First-principles data

Cd4SeSPo2 (I-4) by LDA → formation energy -0.30 eV per atom
Ag3C3N3TeS2 (Cm) by LDA → formation energy 0.31 eV per atom